First-principles data

r2SCAN+rVV10 predicts that Y₅As₄Te (space group No. 71) has a magnetic moment of 0.00 μB per atom. DFT-r2SCAN predicts that LiZrTiTaC₂S₂ (space group No. 166) has a magnetic moment of 0.00 μB per atom. DFT-r2SCAN predicts that CuTiRuO₆ (space group No. 7) (remark: the magnetic order is undecided) has a magnetic moment of 0.11 μB per atom. DFT-r2SCAN gives ScZrC (space group No. 59) a magnetic moment of 0.00 μB per atom. DFT-HSE06 gives Mg₃(AsO₄)₂ (magnesium orthoarsenate) (space group No. 14) a magnetic moment of 0.00 μB per atom. DFT-r2SCAN predicts that Cs₂RbYH₅F (space group No. 107) has a magnetic moment of 0.00 μB per atom. DFT-r2SCAN gives CaSm2Ga2O7 (space group Cc) (remark: 4f moments left out) a magnetic moment of 0.00 μB per atom. DFT-r2SCAN gives NaB₅C (space group No. 99) a magnetic moment of 0.00 μB per atom. r2SCAN+rVV10 gives K₂HfTe₃ (space group No. 12) a magnetic moment of 0.00 μB per atom. DFT-r2SCAN gives Ru7Nb3O20 (space group Pmmn) (remark: the magnetic order is undecided) a magnetic moment of 0.00 μB per atom. DFT-r2SCAN gives Zr₃Al₂Si (space group No. 63) a magnetic moment of 0.00 μB per atom. optB86b-vdW predicts that CuTiSe₂ (space group No. 160) has a magnetic moment of 0.00 μB per atom. DFT-r2SCAN predicts that CaIrSi (space group No. 129) has a magnetic moment of 0.00 μB per atom. r2SCAN+rVV10 gives In₂AlAs₃ (space group No. 31) a magnetic moment of 0.00 μB per atom. SCAN gives TiIrO₄ (space group No. 65) a magnetic moment of 0.00 μB per atom. DFT-r2SCAN predicts that Hf₃BN₂ (space group No. 71) has a magnetic moment of 0.00 μB per atom. HSE06+D3 gives WSeS (tungsten sulfoselenide) (space group No. 164) a magnetic moment of 0.00 μB per atom. r2SCAN0 gives PbZn₆Pd₇F₄₂ (space group No. 148) a magnetic moment of 0.00 μB per atom. DFT-r2SCAN gives RbNaDy₂O₄ (space group No. 186) (remark: 4f moments left out) a magnetic moment of 0.00 μB per atom. DFT-r2SCAN gives SnGe₂Si (space group No. 122) a magnetic moment of 0.00 μB per atom. r2SCAN+rVV10 predicts that C₄H₄O₄N₄ (space group No. 33) has a magnetic moment of 0.00 μB per atom. r2SCAN+rVV10 predicts that CsHfV₁₂Sn₇Sb₇ (space group No. 187) has a magnetic moment of 0.00 μB per atom. DFT-r2SCAN gives K₂BaCaH₆ (space group No. 14) a magnetic moment of 0.00 μB per atom. DFT-HSE06 gives Mg₂Al₂O₅ (space group No. 12) a magnetic moment of 0.00 μB per atom.